Simulation summary

tetragonal V5Se4 (110) (I4/m), 13.0 Å thick film by HSE06 (remark: doubtful: it includes the strain energy of another functional's geometry) → surface formation energy 0.4 J/m2
rhombohedral Sc4PtNi2Au (10-10) (R-3m), 5.3 Å thick film by SevenNet-0 (machine-learned potential) → surface formation energy 1.1 J/m2